Simulation summary

formula, space group, method, remark, energy relative to the composition-weighted average of Cs₂PdH₂ and Rb₂PdH₂ in their I4/mmm forms [meV per atom]
Cs₃RbPd₂H₄, Amm2, SCAN, doubtful: it includes the strain energy of another functional's geometry, 4.923